anatase TiO2 (I41/amd) with Sb on 6.25% of the Ti sites (1.8×10²¹ cm⁻³), periodic array of neutral dopants, at the undoped r2SCAN lattice, no spin-orbit coupling by r²SCAN (remark: the same calculation in HSE06 missed its lab check) → conductivity effective mass along c (pristine host, rigid-band model, same electron density) 13.7 mₑ, m*_opt ⊥ c (undoped host, rigid bands, same n) 0.760 mₑ